Simulation summary

Compound & Symmetry & Method & Remark & Electronic thermal conductivity from the Wiedemann–Franz law at 300 K [W/mK] & B/G & Speed of sound (longitudinal) [km/s] & Transverse elastic wave velocity vt [km/s] & Mean sound speed [km/s] & Debye temperature θD [K] & Minimum lattice contribution to the thermal conductivity [W/mK] \\
\hline
ScZrW4 & F-43m & r2SCAN & metallic, and in good metals electrons carry most of the heat & 37 & 2.55 & 4.91 & 2.49 & 2.79 & 315 & 0.79 \\